Simulation summary

a free-standing (001) film of 6 cation layers cut from tetragonal (P42/nmc) Hf0.5Zr0.5O2, indexed on a 3.6 × 3.6 × 5.2 Å cell, Hf and Zr in alternate planes, with 2 H2O taken up on each face per 26 Å² cell / LDA on r²SCAN+rVV10 geometries (remark: the same calculation in r2SCAN+rVV10 missed its lab check; the bare film is only metastable; it may have no barrier to the lower form; only metastable) / E<sub>ads</sub> per H<sub>2</sub>O on the clean slab (negative if exothermic) -1.720 eV